HSE06 with r2SCAN's spin-orbit shift run on WTeSe/Mo0.25W0.75S2 vdW heterojunction finished: theoretical bandgap of Mo0.25W0.75S2 = 2.05 eV, theoretical bandgap of WTeSe = 1.49 eV
r2SCAN+rVV10 run on CsCl-type ThTe(110)/fergusonite GdNbO4(010) (remark: this method failed a lab check: work of separation) finished: ideal work of separation (W_sep) = 1.14 J/m2
HSE06 with r2SCAN's spin-orbit shift run on WSi2N4/ZnPS3 vdW heterojunction finished: theoretical bandgap of ZnPS3 = 3.43 eV, theoretical bandgap of WSi2N4 = 2.73 eV
r2SCAN with HSE06 band edges run on NiSi2/GaSb(110) (remark: this method failed a lab check: a barrier's change between two contacts on one III–V crystal; this method failed a lab check: a barrier's change between two nitrides or other such compounds on Si or Ge) finished: n-type Schottky barrier height = 0.508 eV, p-type Schottky barrier height = 0.0296 eV